Calculated properties

With r2SCAN, we obtain for a neutral Nb vacancy (next to 12 Co, 1 Nb and 3 Ta) in TaNb2WCo8 (P3m1) (36-atom cell) a mean outward shift of the defect site's first shell of neighbours of -0.051 Å and a largest shift of a host atom of 0.215 Å.
Calculations on a neutral Bi-on-Te antisite (site 5 of 10) in Ge2Bi2Te5 (P1) (36-atom cell) with PBEsol yield a mean outward shift of the defect site's first shell of neighbours of -0.076 Å and a largest shift of a host atom of 0.260 Å.
Calculations on a neutral Pt-site vacancy in Ru₃PtGa₄ intermetallic (R3̄m, no. 166) (supercell size: 32 atoms) with r2SCAN yield a mean outward shift of the defect site's first shell of neighbours of -0.029 Å and a largest shift of a host atom of 0.068 Å.
With PBEsol, we obtain for a neutral Mn-on-Rh antisite defect (next to 2 Ge and 6 Mn) in Mn₂Rh₃Ge (manganese rhodium germanide) (P3̄m1, no. 164) (supercell size: 36 atoms) a mean outward shift of the defect site's first shell of neighbours of -0.051 Å and a largest shift of a host atom of 0.052 Å.
Calculations on a neutral O vacancy (next to 2 Mg and 4 Zn) in MgZn3O4 (I4/mmm) (40-atom cell) with r2SCAN yield a mean outward shift of the defect site's first shell of neighbours of -0.055 Å and a largest shift of a host atom of 0.134 Å.
Calculations on a neutral Cr-on-W antisite defect in CrTiWN₃ (chromium titanium tungsten nitride) (P3m1, no. 156) (supercell size: 24 atoms) with r2SCAN (remark: doubtful) yield a mean outward shift of the defect site's first shell of neighbours of -0.030 Å and a largest shift of a host atom of 0.109 Å.
Calculations on a neutral Au vacancy in AuNbS3 (Cmcm) (30-atom cell) with r2SCAN yield a mean outward shift of the defect site's first shell of neighbours of 0.036 Å and a largest shift of a host atom of 0.045 Å.
Calculations on a neutral Ti-site vacancy in BaTiRhP₂ (barium titanium rhodium phosphide) (I4̄m2, no. 119) (supercell size: 25 atoms) with r2SCAN yield a mean outward shift of the defect site's first shell of neighbours of -0.093 Å and a largest shift of a host atom of 0.157 Å.